Calculated properties

## CdTe in F-43m, slip by 1/2[1-10] on (111), in the shuffle set, under 2% tensile biaxial strain in the plane
HSE06 on r2SCAN geometries results
remark: not checked against measurements
unstable stacking energy, atoms relaxed only perpendicular to the fault plane: 541 mJ/m²

## AlN in No. 186, γ-line for a rigid shift of 1/3[1-100] on the (0001) plane, glide set, free-electron concentration of 10×10²⁰ cm⁻³
PBEsol on r2SCAN geometries results
remark: not checked against measurements
unstable stacking energy, atoms relaxed only perpendicular to the fault plane: 2164 mJ/m²
generalized stacking fault energy (GSFE) at the end of the slip path, relaxed only normal to the fault plane: -27.5 mJ/m²

## Cu in Fm-3m, slip by 1/6[11-2] on (111)
RPBE on r2SCAN geometries results
remark: not checked against measurements
unstable stacking energy, atoms relaxed only perpendicular to the fault plane: 153 mJ/m²
generalized stacking fault energy (GSFE) at the end of the slip path, relaxed only normal to the fault plane: 38.2 mJ/m²

## Be in P63/mmc, slip by 1/3[-12-10] on (10-11)
PBEsol on r2SCAN geometries results
remark: not checked against measurements
unstable stacking energy, atoms relaxed only perpendicular to the fault plane: 1700 mJ/m²

## BN in P63mc, slip by 1/3[1-100] on (0001), in the glide set
r2SCAN meta-GGA results
remark: not checked against measurements
unstable stacking energy, atoms relaxed only perpendicular to the fault plane: 3448 mJ/m²
fractional slip displacement at the energy maximum, relaxed only along the plane normal: 0.5
ideal shear strength (atoms relaxed only normal to the slip plane): 77.48 GPa
generalized stacking fault energy (GSFE) at the end of the slip path, relaxed only normal to the fault plane: -236 mJ/m²

## NiSi2 in No. 225, slip along [100] on the (001) plane, interplanar spacing 1.35 Å at the slip plane
r2SCAN meta-GGA results
remark: not checked against measurements
unstable stacking energy, atoms relaxed only perpendicular to the fault plane: 1725 mJ/m²
fractional slip displacement at the energy maximum, relaxed only along the plane normal: 0.38
ideal shear strength (atoms relaxed only normal to the slip plane): 16.80 GPa

## BeSe in F-43m, slip by 1/2[1-10] on (110)
PBEsol on r2SCAN geometries results
remark: not checked against measurements; the true top may lie between two points
unstable stacking-fault energy, also relaxed sideways: 1232 mJ/m²

## InAs in No. 216, γ-line for a rigid shift of 1/2[1-10] on the (111) plane, shuffle-type slip, both in-plane axes elongated by 2%
r2SCAN meta-GGA results
remark: not checked against measurements
unstable stacking-fault energy, also relaxed sideways: 819 mJ/m²
position of the unstable stacking fault as a fraction of the slip vector (normal and lateral relaxation): 0.5

## WC in No. 187, γ-line for a rigid shift of 1/3[2-1-10] on the (01-10) plane
LDA on r2SCAN geometries results
remark: not checked against measurements
unstable stacking energy, atoms relaxed only perpendicular to the fault plane: 5006 mJ/m²

## GaAs in No. 186, γ-line for a rigid shift of 1/3[-1-123] on the (11-22) plane, interplanar spacing 1.28 Å at the slip plane
HSE06 on r2SCAN geometries results
remark: not checked against measurements
unstable stacking-fault energy, also relaxed sideways: 1699 mJ/m²

## Ge in No. 227, γ-line for a rigid shift of 1/2[1-10] on the (111) plane, glide set
HSE06 on r2SCAN geometries results
remark: not checked against measurements; the cell has little or no gap
unstable stacking-fault energy, also relaxed sideways: 1726 mJ/m²

## GeO2 in No. 136, slip along [100] on the (001) plane, interplanar spacing 1.44 Å at the slip plane
PBEsol on r2SCAN geometries results
remark: not checked against measurements; the crystal came apart on this path, so it's no barrier to slip
unstable stacking-fault energy, also relaxed sideways: 4541 mJ/m²

## AlAs in F-43m, slip by 1/2[1-10] on (111), in the shuffle set, with 2×10²⁰ free holes per cm³
HSE06 on r2SCAN geometries results
remark: not checked against measurements
unstable stacking energy, atoms relaxed only perpendicular to the fault plane: 1222 mJ/m²

## Ru in No. 194, γ-line for a rigid shift of 1/3[1-100] on the (0001) plane
LDA on r2SCAN geometries results
remark: not checked against measurements
unstable stacking energy, atoms relaxed only perpendicular to the fault plane: 1086 mJ/m²
generalized stacking fault energy (GSFE) at the end of the slip path, relaxed only normal to the fault plane: 687 mJ/m²

## CdS in No. 186, γ-line for a rigid shift of 1/3[-12-10] on the (10-10) plane, narrowly spaced planes, interplanar spacing 1.20 Å
PBEsol on r2SCAN geometries results
remark: not checked against measurements
unstable stacking energy, atoms relaxed only perpendicular to the fault plane: 986 mJ/m²

## WSi2 in No. 139, γ-line for a rigid shift of 1/2[1-11] on the (110) plane, glide-plane interlayer distance 2.26 Å, biaxially stretched by 2% parallel to the slip plane
PBEsol on r2SCAN geometries results
remark: not checked against measurements
unstable stacking-fault energy, also relaxed sideways: 1925 mJ/m²

## ZnTe in No. 216, γ-line for a rigid shift of 1/6[11-2] on the (111) plane, twinning GSFE path, glide set, starting from a crystal with an intrinsic stacking fault on the adjacent plane
HSE06 on r2SCAN geometries results
remark: not checked against measurements
unstable stacking energy measured from the perfect lattice, with relaxation only perpendicular to the slip plane: 620 mJ/m²
generalised planar fault energy at full slip, measured from the fault-free crystal, with relaxation restricted to the normal direction: 19.4 mJ/m²

## TiO2 in No. 136, slip along [10-1] on the (101) plane, interplanar spacing 0.76 Å at the slip plane
r2SCAN meta-GGA results
remark: not checked against measurements; the crystal is soft or unstable, so it depends on the cell's height
unstable stacking-fault energy, also relaxed sideways: 1910 mJ/m²
position of the unstable stacking fault as a fraction of the slip vector (normal and lateral relaxation): 0.25

## RuAl in No. 221, γ-line for a rigid shift of 1/2[1-11] on the (110) plane, stretched by 3% perpendicular to the plane, with the work term for that constant stress included
RPBE on r2SCAN geometries results
remark: not checked against measurements
unstable stacking energy, atoms relaxed only perpendicular to the fault plane: 784 mJ/m²
generalized stacking fault energy (GSFE) at the end of the slip path, relaxed only normal to the fault plane: 415 mJ/m²

## PbS in No. 225, γ-line for a rigid shift of 1/2[1-10] on the (111) plane
PBEsol on r2SCAN geometries results
remark: not checked against measurements; the crystal is soft or unstable, so it depends on the cell's height
unstable stacking-fault energy, also relaxed sideways: 358 mJ/m²

## AuSn in No. 194, γ-line for a rigid shift of 1/3[2-1-10] on the (01-11) plane, interplanar spacing 1.30 Å at the slip plane
PBEsol on r2SCAN geometries results
remark: not checked against measurements
unstable stacking energy, atoms relaxed only perpendicular to the fault plane: 772 mJ/m²

## Os in No. 194, γ-line for a rigid shift of 1/3[1-100] on the (0001) plane, 3% compressive strain normal to the plane, including the work done against the constant normal stress
PBEsol on r2SCAN geometries results
remark: not checked against measurements
unstable stacking energy, atoms relaxed only perpendicular to the fault plane: 1686 mJ/m²
generalized stacking fault energy (GSFE) at the end of the slip path, relaxed only normal to the fault plane: 1002 mJ/m²

## BeO in No. 186, slip along [0001] on the (10-10) plane, interplanar spacing 1.55 Å at the slip plane
LDA on r2SCAN geometries results
remark: not checked against measurements; a relaxation didn't converge; the crystal came apart on this path, so it's no barrier to slip
unstable stacking energy, atoms relaxed only perpendicular to the fault plane: 4232 mJ/m²

## NiAl in No. 221, slip along [001] on the (110) plane, 3% compressive strain normal to the plane, including the work done against the constant normal stress
PBEsol on r2SCAN geometries results
remark: not checked against measurements
unstable stacking-fault energy, also relaxed sideways: 910 mJ/m²

## TiAl in No. 123, γ-line for a rigid shift of 1/2[1-10] on the (111) plane, stretched by 3% perpendicular to the plane, with the work term for that constant stress included
LDA on r2SCAN geometries results
remark: not checked against measurements
unstable stacking energy, atoms relaxed only perpendicular to the fault plane: 770 mJ/m²

## IrAl in Pm-3m, slip by [001] on (110), under 2% compressive biaxial strain in the plane
RPBE on r2SCAN geometries results
remark: not checked against measurements
unstable stacking energy, atoms relaxed only perpendicular to the fault plane: 1523 mJ/m²

## Cu3Ge in No. 59, slip along [100] on the (010) plane, cut between planes with d = 2.08 Å, axes chosen so that a > c > b
PBEsol on r2SCAN geometries results
remark: not checked against measurements
unstable stacking energy, atoms relaxed only perpendicular to the fault plane: 631 mJ/m²

## Ni3Si in No. 221, γ-line for a rigid shift of 1/2[1-10] on the (111) plane, interplanar spacing 2.00 Å at the slip plane
RPBE on r2SCAN geometries results
remark: not checked against measurements
unstable stacking-fault energy, also relaxed sideways: 781 mJ/m²

## SiC in No. 186, γ-line for a rigid shift of 1/3[-1100] on the (0001) plane, 4H stacking, glide-set slip, 10×10²⁰ e⁻/cm³ of free carriers
LDA on r2SCAN geometries results
remark: not checked against measurements
unstable stacking energy, atoms relaxed only perpendicular to the fault plane: 3031 mJ/m²
generalized stacking fault energy (GSFE) at the end of the slip path, relaxed only normal to the fault plane: -32.8 mJ/m²

## SnO2 in No. 136, slip along [10-1] on the (101) plane, interplanar spacing 1.03 Å at the slip plane
LDA on r2SCAN geometries results
remark: not checked against measurements
unstable stacking-fault energy, also relaxed sideways: 3127 mJ/m²

## In in I4/mmm, slip by 1/2[1-1-1] on (110)
PBEsol on r2SCAN geometries results
remark: not checked against measurements
unstable stacking energy, atoms relaxed only perpendicular to the fault plane: 141 mJ/m²

## TaP in No. 109, slip along [100] on the (010) plane, interplanar spacing 1.66 Å at the slip plane
LDA on r2SCAN geometries results
remark: not checked against measurements
unstable stacking-fault energy, also relaxed sideways: 2637 mJ/m²